We ran r²SCAN on HSE06 geometries on Au on Ti's site in tetragonal SrTiO3 [I4/mcm] (charge -2, spin 1/2, about C1 symmetry, nucleus: Ti with 6 O at 1.81 to 2.03 Å, 3.92 Å from the atom with the most spin) (remark: hardly checked against measurements for such a metal; this charge is never the stable one; some of the distortion may be the host's own; in a test radical the isotropic part was over 25% off the all-electron value) and found that its isotropic ⁴⁷Ti hyperfine coupling a is -9.36 MHz and its axial ⁴⁷Ti hyperfine coupling b (A∥ = a + 2b) is -1.27 MHz.
When the Ti-Al pair (Ti_Hf–Al_Hf) in ordered Hf0.5Zr0.5O2 [Pc] (polar orthorhombic phase, Hf and Zr in alternate (001) planes, charge 0, spin 1/2, about C1 symmetry, nucleus: Ti with 7 O at 1.84 to 2.71 Å, part of the defect, 2.71 Å from the atom with the most spin) is calculated with DD-PBE0 on HSE06 geometries (remark: transition-metal guests' couplings missed their lab check; a lower, rearranged state exists), the isotropic ⁴⁷Ti hyperfine coupling a is 0.95 MHz and the axial ⁴⁷Ti hyperfine coupling b (A∥ = a + 2b) is -0.07 MHz.
When Ta on Ti's site in rutile TiO2 [P42/mnm] (charge 0, spin 1/2, about C2v symmetry, nucleus: Ti with 6 O at 1.93 to 2.00 Å, 3.56 Å from the atom with the most spin, mean of 2 alike) is calculated with r²SCAN on HSE06 geometries (remark: hardly checked against measurements for such a metal; the defect's images may have set the spin's place; much of the isotropic part may be the PAW potential's error; the orbital term is left out, and may be large; in a test radical the isotropic part was over 25% off the all-electron value), the isotropic ⁴⁷Ti hyperfine coupling a is -1.75 MHz.
We ran hybrid DFT (HSE06) on the Ti-O pair (Ti_Al–O_N) in AlN (charge +1, spin 1/2, about Cs symmetry, nucleus: Ti with 3 N at 1.94 to 2.07 Å and 1 O at 2.10 Å, part of the defect and with the most spin) (remark: transition-metal guests' couplings missed their lab check; much of the isotropic part may be the PAW potential's error; the orbital term is left out, and may be large) and found that its isotropic ⁴⁷Ti hyperfine coupling a is 40.8 MHz.
When the Ti-Al pair (Ti_Hf–Al_Si) in HfSiO4 [I4_1/amd] (charge +1, spin 1, about C1 symmetry, nucleus: Ti with 8 O at 1.94 to 2.35 Å, part of the defect, 4.49 Å from the atom with the most spin) is calculated with PBEsol on HSE06 geometries (remark: transition-metal guests' couplings missed their lab check; much of the isotropic part may be the PAW potential's error; the orbital term is left out, and may be large), the isotropic ⁴⁷Ti hyperfine coupling a is 1.33 MHz.
We ran DD-PBE0 on HSE06 geometries on the Ti-Li pair (Ti_Ga–Li_Ga) in monoclinic Ga2O3 (charge +1, spin 1, on the Ga site with 4 O at a mean 1.84 Å and the Ga site with 6 O at a mean 2.00 Å, about C1 symmetry, nucleus: Ti with 6 O at 1.75 to 2.21 Å, part of the defect, 4.55 Å from the atom with the most spin) (remark: transition-metal guests' couplings missed their lab check) and found that its isotropic ⁴⁷Ti hyperfine coupling a is 0.01 MHz and its axial ⁴⁷Ti hyperfine coupling b (A∥ = a + 2b) is -0.06 MHz.
We ran PBEsol on HSE06 geometries on a Ti-for-La substitution in A-La2O3 (charge 0, spin 1/2, about Cs symmetry, nucleus: Ti with 4 O at 1.91 to 2.03 Å, part of the defect and with the most spin) (remark: transition-metal guests' couplings missed their lab check; much of the isotropic part may be the PAW potential's error; the orbital term is left out, and may be large) and found that its isotropic ⁴⁷Ti hyperfine coupling a is 28.5 MHz.